DFT results

wurtzite zinc oxide, O vacancy defect neighboring a substitutional Cu impurity at the Zn site, charge +2, spin 1/2, about Cs symmetry, nucleus: Zn with 4 O at 1.95 to 2.01 Å, 3.15 Å from the atom with the most spin, mean of 2 alike; DD-PBE0 on HSE06 geometries (remark: the isotropic part lacks core polarization); isotropic hyperfine coupling constant of ⁶⁷Zn: 0.65 MHz; Zn-67 anisotropic HFCC A_dip (A∥ = A_iso + 2A_dip): 0.75 MHz
InGaZnO4 [P2/m], Al on Ga's site next to a vacancy of Ga, Ga and Zn ordered in rows, charge -2, spin 1/2, about Cs symmetry, nucleus: Zn with 5 O at 1.99 to 2.08 Å, 2.08 Å from the atom with the most spin, mean of 2 alike; r2SCAN on HSE06 geometries (remark: the isotropic part lacks core polarization); isotropic hyperfine coupling constant of ⁶⁷Zn: -9.43 MHz; Zn-67 anisotropic HFCC A_dip (A∥ = A_iso + 2A_dip): -0.58 MHz
diamond cubic silicon, Zn on a lattice site neighboring In on a lattice site, charge 0, spin 1/2, about Cs symmetry, nucleus: Zn with 3 Si at 2.32 to 2.38 Å and 1 In at 2.89 Å, part of the defect, 2.38 Å from the atom with the most spin; r2SCAN on HSE06 geometries (remark: the cell is far too small for this state; the isotropic part lacks core polarization); isotropic hyperfine coupling constant of ⁶⁷Zn: -8.44 MHz; Zn-67 anisotropic HFCC A_dip (A∥ = A_iso + 2A_dip): 6.21 MHz